When an isolated Au adatom at the A-type step (square microfacet) of Rh(111) is calculated with transition-state theory on RPBE with PBEsol's prefactor (remark: the same calculation in r2SCAN+rVV10 missed its lab check on barriers; only a scale, as the barrier is under 3 kT), the on-terrace surface-diffusion hopping rate per path at 250 °C is 1.1e+11 s⁻¹ and the on-terrace surface-diffusion hopping rate per path at 400 °C is 1.9e+11 s⁻¹.
When the band of the C-H stretch of CH3 bonded to Si (mixed with the antisymmetric C-H stretch of CH3 bonded to N; one mode per cell) at the reacting site after the step SiMe3(NMe2) → SiMe3* + NMe2* on clean β-Ga2O3(010) surface (1.4 nm² cell) is calculated with rev-vdW-DF2 (remark: the product may have lower forms), the d_avg of the bonds involved in the stretching mode is 1.105 angstrom.
We ran DFT-r2SCAN on interstitial O near the interface of HfO2 on Si(001) (0.7 Å into the Si from interface 1, the upper (001) face of Si against HfO2, bonded to 2 Si at charge 0, bonded to 1 Hf + 2 Si at charge -2) (remark: one site in one model; not converged with the cell's size; the same calculation in HSE06 missed its lab check) and found that its effective correlation energy U_eff at charge state -1 is -1.75 eV.
When the etch step (*Si)2SiBr2 → the surface without it + SiBr2(g) (SiBr2 leaving; once the site has reacted with 1 Br2) on Si(100)-(2×1), with one Br on each dimer atom (1.18 nm² cell) is calculated with r2SCAN+rVV10 (remark: includes the strain of a crowded layer; one ligand starts as a bridge to another atom; other bonds change too), the zero-point correction to the activation barrier is -0.05 eV.